Computed values

formula & case & method & remark & thermodynamic threshold energy at 0 K [eV] \\
\hline
gas-phase electron-impact dissociative ionization TiCl(OH) + e⁻ → Cl⁺ + Ti(OH) + 2e⁻ & - & PBE0-D3(BJ)//ωB97X-D3(BJ) & not checked against measurements; a ground state's spin is unsure & 18.08 \\
the gas-phase dissociative electron attachment e⁻ + CF3C≡CF → CF3 + C2F⁻ & parent molecule: tetrafluoropropyne & B2GP-PLYP-D3(BJ)//ωB97X-D3(BJ) & not checked against measurements & 2.18 \\